{"formula": "InGaZnO4", "sg": "P2/m", "case": "Se_O, Ga and Zn ordered in rows, charge +3, spin 1/2, on the O site with 1 Ga and 3 In at a mean 2.15 Å, about C1 symmetry, nucleus: Zn with 4 O at 1.94 to 2.15 Å, 2.92 Å from the atom with the most spin", "xc": "DD-PBE0 on HSE06 geometries", "remark": "this charge is never the stable one; the isotropic part lacks core polarization", "⁶⁷Zn Fermi contact parameter a [MHz]": -5.59, "b(⁶⁷Zn) (hyperfine convention A∥ = a + 2b) [MHz]": 0.34}
{"formula": "zincite (ZnO)", "case": "V_Zn, charge +1, spin 3/2, about C3v symmetry, nucleus: Zn with 4 O at 1.91 to 2.00 Å, 3.29 Å from the atom with the most spin, mean of 3 alike", "xc": "PBEsol on HSE06 geometries", "remark": "the isotropic part lacks core polarization", "⁶⁷Zn Fermi contact parameter a [MHz]": -3.10, "b(⁶⁷Zn) (hyperfine convention A∥ = a + 2b) [MHz]": -0.45}